DFT results

InCu2Ba (space group P63/mmc)
functional: r²SCAN
volume: 25 Å³ per atom

NiTi4Te8 (space group C2/m)
functional: r2SCAN+rVV10
volume: 24 Å³ per atom

Al3Zn2Au8 (space group Cmmm)
functional: r²SCAN
volume: 18 Å³ per atom

In2ScLa2 (space group P4/mbm)
functional: r²SCAN
volume: 31 Å³ per atom

RhTi3C (space group Imma)
functional: r²SCAN
volume: 14 Å³ per atom

SrRa2N2 (space group P-3m1)
functional: r2SCAN+rVV10
volume: 27 Å³ per atom

PbAgBr4 (space group P21/c)
functional: r2SCAN+rVV10
volume: 31 Å³ per atom

Sn3Co2Mn (space group Cmmm)
functional: r²SCAN
volume: 18 Å³ per atom

Cs2AgLuF6 (space group Fm-3m)
functional: r²SCAN
volume: 19 Å³ per atom

Al4GaPd3Sr2 (space group P-4m2)
functional: r²SCAN
volume: 20 Å³ per atom

FeAgZn (space group P4/nmm)
functional: r²SCAN
volume: 14 Å³ per atom

Ac3PrCs4O8 (space group R-3m)
functional: r²SCAN
volume: 22 Å³ per atom

La2Ni (space group C2/m)
functional: r²SCAN
volume: 28 Å³ per atom

CdCs6F8 (space group R-3)
functional: r²SCAN
volume: 24 Å³ per atom

PuUK2Te4 (space group P2/m)
functional: r2SCAN+rVV10
volume: 37 Å³ per atom

Ga4Rh2Co (space group R-3m)
functional: r²SCAN
volume: 14 Å³ per atom

Ni2CaSb (space group R-3m)
functional: r²SCAN
volume: 19 Å³ per atom

Zn3PdBa2Ge4 (space group P-4m2)
functional: r²SCAN
volume: 22 Å³ per atom

Bi2Ba2KO7 (space group I4mm)
functional: r²SCAN
volume: 17 Å³ per atom

Y2MgP (space group R-3m)
functional: r2SCAN+rVV10
volume: 27 Å³ per atom

RaAl(BO3)F2 (space group P-62c)
functional: r²SCAN
volume: 13 Å³ per atom

Zn2Cu3Pd4 (space group P-3m1)
functional: r²SCAN
volume: 13 Å³ per atom

Ti2CO (space group R3m)
functional: r²SCAN
volume: 10 Å³ per atom

Ir5TaSc4 (space group P4/mmm)
functional: r²SCAN
volume: 17 Å³ per atom

BaIn4Ge2 (space group P42/mnm)
functional: r²SCAN
volume: 27 Å³ per atom

PtCoFe (space group P63/mmc)
functional: r²SCAN
volume: 13 Å³ per atom

Na3Y2AcS6 (space group C2/m)
functional: r²SCAN
volume: 24 Å³ per atom

Y2DyRb3Se6 (space group C2/m)
functional: r2SCAN+rVV10
volume: 30 Å³ per atom

CaV4O20P4 (space group P-1)
functional: r2SCAN+U
volume: 12 Å³ per atom

AuCa3Si3 (space group C2/m)
functional: r²SCAN
volume: 23 Å³ per atom

Al3RhSc6 (space group P21/m)
functional: r²SCAN
volume: 20 Å³ per atom

Fe3Ti3N (space group Fd-3m)
functional: r²SCAN
volume: 12 Å³ per atom